First-principles data

| Formula | Space group | Method | Lowest plasmon resonance energy (max-conductivity or avg. polarization) [eV] |
|---|---|---|---|
| scandium titanium oxide Sc11TiO16 | I4/mmm | r2SCAN, for the best-conducting or the mean polarisation | 2.21 |